Simulation summary

YxCa1−xTiO3 (x = 0.875) in Pnma, #62, randomly substituted solid solution / HSE06 / calculated bandgap: 1.50 eV
Ni1.5Zn0.5P2O7 in C2/m, random alloy / HSE06 / calculated bandgap: 5.07 eV